Within DFT (r2SCAN), the Mössbauer hyperfine parameters of 193Ir in Rh9Ir2Cu (P4/mmm) is found to have an Ir isomer shift δ (vs. Ir metal) of 0.73 mm/s.

The Mössbauer hyperfine parameters of 193Ir in CaIrSn (P4/nmm) was studied in DFT (r2SCAN), where its Ir isomer shift δ (vs. Ir metal) equals -0.63 mm/s.

The 193Ir Mössbauer spectrum of Sr2RuIrO6 (R-3) was studied in DFT (r2SCAN), where its Ir isomer shift δ (vs. Ir metal) equals -1.68 mm/s.

Within DFT (r2SCAN), the Mössbauer hyperfine parameters of 193Ir in Ni3Rh4Ir (C2/m) is found to have an Ir isomer shift δ (vs. Ir metal) of 0.75 mm/s.

The Mössbauer hyperfine parameters of 193Ir in FeSnIrO6 (P-31c) was studied in DFT (r2SCAN), where its Ir isomer shift δ (vs. Ir metal) equals -0.09 mm/s.

The 193Ir Mössbauer spectrum of Ta5VIr2 (P-4m2) was studied in DFT (r2SCAN), where its Ir isomer shift δ (vs. Ir metal) equals 1.54 mm/s.

Within DFT (r2SCAN), the 193Ir Mössbauer spectrum of Ti4Ir2In5 (P2/m) is found to have an Ir isomer shift δ (vs. Ir metal) of 1.37 mm/s.

The Mössbauer hyperfine parameters of 193Ir in Ba2IrO5 (Pnma) was studied in DFT (r2SCAN), where its Ir isomer shift δ (vs. Ir metal) equals 0.85 mm/s.

Within DFT (r2SCAN), the Mössbauer hyperfine parameters of 193Ir in Ca3IrIn3Ge2 (P-62m) is found to have an Ir isomer shift δ (vs. Ir metal) of -0.08 mm/s.

Within DFT (r2SCAN), the Mössbauer hyperfine parameters of 193Ir in MnNi14Ir (Amm2) is found to have an Ir isomer shift δ (vs. Ir metal) of 1.28 mm/s.

Within DFT (r2SCAN), the Mössbauer hyperfine parameters of 193Ir in Ti3IrPtIn3 (P-6) is found to have an Ir isomer shift δ (vs. Ir metal) of 1.51 mm/s.

The Mössbauer hyperfine parameters of 193Ir in CaIr4Si2 (P42/mnm) was studied in DFT (r2SCAN), where its Ir isomer shift δ (vs. Ir metal) equals -0.07 mm/s.

Within DFT (r2SCAN), the Mössbauer hyperfine parameters of 193Ir in Ba2IrPd3Sn4 (P-4m2) is found to have an Ir isomer shift δ (vs. Ir metal) of -0.10 mm/s.

Within DFT (r2SCAN), the Mössbauer hyperfine parameters of 193Ir in Ba8IrPt2Ag (P2/m) is found to have an Ir isomer shift δ (vs. Ir metal) of 3.00 mm/s.

Within DFT (r2SCAN), the 193Ir Mössbauer spectrum of SmIrIn2 (Cmcm) is found to have an Ir isomer shift δ (vs. Ir metal) of 0.27 mm/s.

Within DFT (r2SCAN), the Mössbauer hyperfine parameters of 193Ir in Fe3IrP8 (P2/m) is found to have an Ir isomer shift δ (vs. Ir metal) of 0.12 mm/s.